Zr2Fe3Pt (space group R-3m, #166) by PBE → calculated density 9.90 g/cm³, decomposition energy ΔEd (compound minus competing phases) 39 meV per atom, atomisation energy per atom 5.92 eV per atom, total DOS at the Fermi energy 0.72 per eV per atom
GdRuSi (space group P4/nmm, #129) by r2SCAN → largest local moment 7.23 μ_B, magnetization 1.53 T, absolute value of the spin polarization at EF 2 %, energetic preference for ferromagnetism over the lowest-lying alternative ordering 25 meV per magnetic atom [experiment: saturation moment per atom = 2.3 μB (CeFeSi type, 4 K, approximate, field-oriented free powder, magnetometry)]